First-principles data

1. CuAu(101) on Pd2Si(11−21) (Fe2P structure): r²SCAN+rVV10 work of separation W_sep 2.71 J m-2, adhesion work (no more than twice the surface energy of the metal) 2.71 J m-2, Young contact angle θ_Y 22 °, metal–substrate distance 1.91 Å
2. film of rhombohedral lithium tantalate (11-20) on cubic aluminum antimonide (110): r²SCAN+rVV10 work of separation W_sep 1.19 J m-2, shortest interatomic distance across the interface 1.80 Å, interface dipole -1.34 eV
3. film of VPd2 on InGaP2(110): r²SCAN with HSE06 band edges (remark: this method failed its lab check) Φ_Bn 0.93 eV, Φ_Bp 0.80 eV
4. cubic aluminum phosphide (110) grown on tetragonal InGaP2(100) [zincblende (110)], coincidence cell 3: r²SCAN+rVV10 with dielectric-dependent hybrid r²SCAN band edges (remark: this method missed its lab check) VBO (film relative to the substrate) -0.92 eV, CBO (film relative to the substrate) -0.27 eV